{"formula": "HfSe8Ti2Zr", "case": "2D form, εyy = +1%, other strain components zero, y in-plane and ⊥ shortest lattice vector", "xc": "HSE", "electron affinity [eV]": 5.17}
{"formula": "BiOI", "case": "sheet", "xc": "GGA-PBEsol", "electron affinity [eV]": 4.74}
{"formula": "Bi2BrClO2", "case": "2D form, -2% in-plane biaxial strain", "xc": "r²SCAN", "electron affinity [eV]": 4.38}
{"formula": "ScSbSe3", "case": "sheet, -0.8% biaxial strain in its plane", "xc": "r²SCAN", "remark": "doubtful", "electron affinity [eV]": 5.08}
{"formula": "Mo2S6W", "case": "2D form, +1.5% in-plane biaxial strain", "xc": "GGA-PBEsol", "electron affinity [eV]": 4.40}
{"formula": "B3GaN2P2", "case": "2D form, uniaxial strain εyy = +1%, y in-plane and ⊥ shortest lattice vector", "xc": "LDA", "remark": "doubtful", "electron affinity [eV]": 3.84}
{"formula": "SnSe (tin selenide)", "case": "2D form, +1.5% in-plane biaxial strain", "xc": "r²SCAN", "remark": "doubtful: it relaxed to a cell whose proportions differ from the given one's by over 8%", "electron affinity [eV]": 3.22}
{"formula": "ZrSn3Se8", "case": "sheet", "xc": "r²SCAN", "electron affinity [eV]": 5.83}